Computed values

| Compound | Symmetry | Functional | Result |
|---|---|---|---|
| Al2SbAs | P-4m2, No. 115 | DFT-LDA | largest normal-mode wavenumber at the simulation cell's Brillouin-zone center 376.2 cm⁻¹; ΔE_mix vs. F-43m AlAs and F-43m AlSb 33.11 meV per atom |
| In5N4As | Imm2, No. 44 | SevenNet-l3i5 (machine-learned potential) | ΔHf 0.11 eV atom⁻¹ |